When substitutional Si on the Ti site at the Σ5 (210)/[001] STGB of rock-salt TiN (one solute atom per 0.80 nm²) is calculated with DFT (PBEsol) (remark: not checked against measurements), the ΔW$_{sep}$ per solute atom (Rice-Wang), solute at the most stable site of either fracture surface, negative for embrittlement is -0.53 eV.

We ran DFT (PBEsol) on interfacial Zr in the Mo(110)/Ti-TiN(111) coincidence interface (Ti-terminated TiN) (one solute atom per 0.98 nm², matched at 14:13 surface cells, rotated by 0.8°, TiN strained by 0.2% and -2.7%) (remark: the same calculation in r2SCAN missed its lab check; an idealized interface, with no sites tried inside the TiN) and found that its Δ(2γ_int) per solute atom in the Rice-Wang model, solute on the TiN fracture surface (negative = embrittling) is 0.97 eV.

When hcp-Ru STGB (11$\bar{2}$3)[1$\bar{1}$00] with Zr solute (one solute atom per 0.83 nm²) is calculated with r2SCAN meta-GGA (remark: only its sign was checked against measurements; the host has moments that may be an artifact), the Rice-Wang change in work of separation per solute atom, solute left in its as-cleaved position (negative if embrittling) is -0.22 eV and the change in work of separation per unit area (solute left in its as-cleaved position) is -0.04 J/m^2.

We ran DFT (PBEsol) on Sb segregant at the Ti-terminated Cu(111)/TiN(111) coincidence interface (one solute atom per 0.66 nm², matched at 4:3 surface cells, rotated by 30°, TiN strained by -2.4% and -2.4%) (remark: the same calculation in r2SCAN missed its lab check; an idealized interface, with no sites tried inside the TiN; the conductor would break within itself first) and found that its free-surface minus interface segregation energy per solute atom (Rice-Wang, negative = embrittling), with the solute on the Cu fracture surface is -1.25 eV.

We ran RPBE on Cu Σ5 (001) twist GB (fcc) with Bi (one solute atom per 0.64 nm²) (remark: only its sign in r2SCAN was checked against measurements) and found that its ΔW$_{sep}$ per solute atom (Rice-Wang), solute at the most stable site of either fracture surface, negative for embrittlement is -1.41 eV.

When Cu at the Ir/β-Si$_3$N$_4$ coincidence phase boundary, (111) plane of Ir against (0001) plane of β-Si$_3$N$_4$ (one solute atom per 1.60 nm², matched at 25:3 surface cells, rotated by 30°, Si3N4 strained by 3.2% and 3.2%) is calculated with RPBE (remark: the same calculation in r2SCAN missed its lab check; an idealized interface, with no sites tried inside the Si3N4; the fracture surfaces are metastable; includes a transfer of charge that parted faces wouldn't have), the Δ(2γ_int) per solute atom in the Rice-Wang model, solute on the Si$_3$N$_4$ fracture surface (negative = embrittling) is 1.00 eV.

We ran RPBE on bcc Mo Σ5 (310)[001] symmetrical tilt grain boundary with Br impurity (one solute atom per 0.78 nm²) (remark: only its sign in r2SCAN was checked against measurements) and found that its Rice-Wang change in work of separation per solute atom, solute left in its as-cleaved position (negative if embrittling) is -4.71 eV.

When Nb at the coincidence interface of Rh(111) with Ta-terminated WC-type TaN(0001) (one solute atom per 1.00 nm², matched at 16:13 surface cells, rotated by 13.9°, TaN strained by 1.5% and 1.5%) is calculated with DFT (PBEsol) (remark: the same calculation in r2SCAN missed its lab check; an idealized interface, with no sites tried inside the TaN; the conductor would break within itself first), the free-surface minus interface segregation energy per solute atom (Rice-Wang, negative = embrittling), with the solute on the Rh fracture surface is -0.41 eV.

We ran r2SCAN meta-GGA on an Si-site Al substitution at the coincidence interface joining tetragonal WSi$_2$(110) to Si-terminated 3C-SiC(111) (one solute atom per 0.71 nm², matched at 4:9 surface cells, rotated by 0.2°, SiC strained by -1.7% and -2.5%) (remark: this method missed its lab check; an idealized interface, with no sites tried inside the SiC; includes a transfer of charge that parted faces wouldn't have) and found that its Δ(2γ_int) per solute atom in the Rice-Wang model, solute on the SiC fracture surface (negative = embrittling) is 0.00 eV and its change in ideal work of separation per unit area on solute segregation, solute remaining on the SiC surface is 0.00 J/m^2.

We ran r2SCAN meta-GGA on Rh Σ5 (001) twist GB (fcc) with Pd (one solute atom per 0.72 nm²) (remark: only its sign was checked against measurements) and found that its ΔW$_{sep}$ per solute atom (Rice-Wang), solute at the most stable site of either fracture surface, negative for embrittlement is -0.26 eV and its solute-induced change in work of separation, with the solute at its most stable site on either fracture surface is -0.06 J/m^2.

When C at the Mo/β-Si$_3$N$_4$ coincidence phase boundary, (110) plane of Mo against (0001) plane of β-Si$_3$N$_4$ (one solute atom per 1.05 nm², matched at 15:2 surface cells, rotated by 19.5°, Si3N4 strained by 3.6% and 1.5%) is calculated with DFT (PBEsol) (remark: the same calculation in r2SCAN missed its lab check; an idealized interface, with no sites tried inside the Si3N4; a lower structure may exist; the fracture surfaces are metastable), the free-surface minus interface segregation energy per solute atom (Rice-Wang, negative = embrittling), with the solute on the Mo fracture surface is 0.37 eV.

We ran r2SCAN meta-GGA on O in fcc Au at the Σ = 11 symmetric tilt boundary, GB plane (113), rotation axis [1$\bar{1}$0] (one solute atom per 0.71 nm²) (remark: only its sign was checked against measurements) and found that its ΔW$_{sep}$ per solute atom (Rice-Wang), solute at the most stable site of either fracture surface, negative for embrittlement is -0.87 eV and its solute-induced change in work of separation, with the solute at its most stable site on either fracture surface is -0.20 J/m^2.